We ran PET-OMat-S (machine-learned potential) on tetragonal Ba₄CuAgAu₂O₈ (I4/mmm) (at 2.5 GPa) and found that its volume is 17.8 Å³/atom.
When Ga6SbN2As5 (Cm) is calculated with GGA-PBEsol, the volume is 19.6 Å³/atom.
We ran r2SCAN+rVV10 on orthorhombic AuAg₄In (Cmmm) and found that its volume is 17.7 Å³/atom.
We ran GGA-PBEsol on tetragonal ordered Nb₃Mo₀.₂₅W₀.₇₅ (I4/mmm) (+0.5% biaxial strain in the (001) plane) and found that its volume is 17.0 Å³/atom.